compound & case & functional & remark & quadrupole coupling C_Q of ¹¹⁵In [MHz] \\
\hline
non-crystalline InGaZnO4 & In atom (bonded to 5 O; 3.18 Å from the defect) at an O vacancy holding two H (charge +2; as one H on metal and a hydroxyl; the missing O was bonded to 3 In and 1 Ga; nearest metals In at 2.1 Å, In at 2.2 Å, Ga at 2.3 Å, In at 2.4 Å and Ga at 3.4 Å) & HSE06 on r2SCAN geometries & such values missed their lab check, which had only other elements; a learned potential made the glass & 196 \\